We ran r2SCAN shifted to the HSE06 gap on lanthanum yttrium sulfide (LaY₃S₆) in P2₁/m and found that its n(589 nm) at 3° from the a axis is 2.61, its real part of the refractive index for E ∥ b at 589 nm is 2.64 and its principal refractive index at 589 nm (axis nearly normal to the ab plane) is 2.64.